Simulation summary

Compound; Symmetry; Case; Functional; Remark; Formation energy [eV]
MgIr2In; P4/mmm; neutral H interstitial, 32-atom cell, from the pure elements; PET-OMat-S (machine-learned potential); -; -0.08
Sr₂MgAu₄Ge₃; P4̄m2, #115; neutral antisite Mg on the Au sublattice (site 3 of 3), 30-atom cell, from the pure elements; LDA; doubtful: it includes the strain energy of another functional's geometry; 1.15
HgZnC₄N₄S₄; P1, #1; neutral N vacancy defect, 28-atom cell, from the pure elements; HSE06; doubtful: it includes the strain energy of another functional's geometry; 2.75
ordered Ga₀.₅Al₀.₅As; P3m1, #156; neutral Al vacancy defect (site 3 of 3), 36-atom cell, from the pure elements; LDA; doubtful: it includes the strain energy of another functional's geometry; 4.11
Sr₆AgIn; C2/m, #12; neutral Ag vacancy defect, 32-atom cell, from the pure elements; r2SCAN+SOC; doubtful: it includes the strain energy of another functional's geometry; 0.56
Hf₂Pt₃Se₅Te₅; P1, #1; neutral interstitial Li, 30-atom cell, from the pure elements; HSE06+D3(BJ); doubtful: it includes the strain energy of another functional's geometry; -1.19
RuRh₄; C2/m, #12; neutral interstitial O, 30-atom cell, Rh-rich; MACE-MPA-0 (machine-learned potential); -; 1.47
CaLaSe2; P4/mmm; neutral La vacancy, 32-atom cell, from the pure elements; PET-OMat-S (machine-learned potential); -; 1.75